Task: estimate the transition-state theory on rev-vdW-DF2//r2SCAN+rVV10 (no better than guessing on published processes) result for the initial uptake of bis(cyclopentadienyl)dimethylhafnium with no inhibitor on pair of bare Mo(110) and, as its reference, amorphous SiO2 with 4.1 OH/nm² (precursor pressure of 10 Pa) (remark: this method missed its lab check on sticking probabilities; first steps on ideal surfaces, not a film's selectivity; one patch of a glass that a learned potential made; the slab has a lower form; this approach missed its lab check on selectivity; uptake on Mo(110) may be too high).
Answer: log10[uptake rate on Mo(110) / uptake rate on SiO2] at 150 °C 0.0, log10[uptake rate on Mo(110) / uptake rate on SiO2] at 250 °C 0.1 and log10[uptake rate on Mo(110) / uptake rate on SiO2] at 350 °C 0.4